compound	space group	method	result
ScZnInO4	#160	SevenNet-l3i5 (machine-learned potential)	minimum optical phonon frequency ω_min at the Γ point (imaginary modes negative) 78.64 cm^-1
La2AgZnSb4	P-4m2	LAK	cell volume per atom 28 Å^3/atom